Ti$_{2}$WAl$_{9}$ (P4/mmm) by DFT (PBEsol) -> electronic DOS in a window of about ±0.4 eV centered on the Fermi energy 0.604 states/eV per atom